{"compound": "clean W(110) surface", "system": "TaCl5 adsorbed on a full inhibitor layer of (dimethylamino)trimethylsilane (bound by SiMe3(NMe2) → SiC5H14N* + ½ H2; 2.0 per nm²), less one molecule per cell,, surface cell area 1.48 nm²", "method": "r²SCAN+rVV10", "shortest distance from the molecule's Cl to the surface's W [angstrom]": 2.48, "shortest distance from the molecule's Ta to the surface's W [angstrom]": 2.69, "height of the precursor Ta atom above the topmost heavy atom of the undisturbed layer [angstrom]": -2.6, "net molecular charge in the adsorbed state (Bader partitioning) [e]": -1.55}